First-principles data

HSE06 predicts that chalcopyrite ZnSiP2 [I-42d] has a calculated direct gap Eg^dir of 1.97 eV. When ZnSiP2 (I-42d) is measured, the smallest direct gap is 2.96 eV (chalcopyrite, 298 K, at Gamma).
r2SCAN gives TaNbSn [No. 151] a magnetization M of 0.00 Bohr magnetons per atom.
HSE06 gives CuGa2Ge2P5 [No. 5] a calculated direct gap Eg^dir of 1.90 eV.
r2SCAN, from the optical spectrum predicts that TaRuP [No. 62] has a free-carrier plasma energy of 2.07 eV.
PBEsol gives tantalum monohydride [No. 152] a formation energy from the elements of -0.22 eV atom⁻¹.
DD-r2SCANH with spin-orbit coupling gives aluminum niobate [No. 109] a calculated VBM–CBM gap of 4.42 eV.
Boltzmann equation in r2SCAN gives OsAsP [No. 10] (temperature: 300) a direction-averaged lattice contribution to the thermal conductivity at 300 K from Boltzmann transport theory at the r2SCAN level of 28.05 W m-1 K-1.
PBEsol, Reuss's bound at 300 K predicts that rock salt lanthanum monosulfide [No. 225] has a Reuss-averaged bulk modulus at 300 K (PBEsol) of 86 GPa. In the lab, LaS (Fm-3m) shows a bulk modulus of 83 GPa (fcc).
r2SCAN predicts that CoIrP [No. 216] has a width of the photon-energy range with indefinite permittivity of 0.00 eV, a metric chroma (C*) of 12, a lightness L* of 79, an a* (+ red, − green) of -1, a color coordinate b* of 12 and a minimum plasma energy over polarizations of 6.73 eV.
r2SCAN gives GeMoN2S [P3m1] a calculated VBM–CBM gap of 1.40 eV.
r2SCAN gives MgNi2Zn [No. 139] a ρ_calc of 6.93 g/cm^3, a crystal binding energy relative to isolated atoms of 3.30 eV atom⁻¹ and a N(EF) of 0.27 per eV per atom.
PBEsol gives LiCuO2 [C2/m] (temperature: 300) a PBEsol isotope effect P = κ_pure/κ_nat − 1 on the lattice thermal conductivity at 300 K of 1.0 %.